## amorphous InGaZnO4, Zn atom (bonded to 4 O at 1.90 to 2.10 Å), defect-free, quenched sample 3
LAK on r²SCAN geometries results
remark: such values missed their lab check; a learned potential made the glass
quadrupole coupling C_Q of ⁶⁷Zn: -21.7 MHz